DFT results

## Al2As3GaIn3Sb3 in Cm, #8
DFT-PBE results
density of states within about 0.4 eV of the Fermi level: 0.098 states/eV per atom

## hcp Ag in P63/mmc, (11-20) surface, 8.8 Å film
DFT-PBE results
work function: 4.14 eV
expt.: Ag (fcc, Fm-3m): work function = 4.26 eV

## Cs2Pt3Se4 in Fmmm, #69
MACE-MPA-0 (machine-learned potential) results
volume: 31.3 Å³ per atom

## ILiNiO6 in P312, #149
DFT-PBE results
electron effective mass: 2.69 electron masses

## MoS6W2 in Cm, #8, sheet, 3 layers
vdW-DF-cx results
remark: doubtful
electron affinity: 4.30 eV

## CsO6SbW in Imma, #74
DFT-PBEsol results
formation energy: -1.98 eV per atom

## Co3NiSi8 in Pmmm, #47, neutral Co vacancy defect (site 1 of 2), 24-atom cell
DFT-PBEsol results
density of states within about 0.4 eV of the Fermi level: 0.252 states/eV per atom

## As5Ga6In2N3 in Pm, #6
DFT-PBEsol results
formation energy: -0.13 eV per atom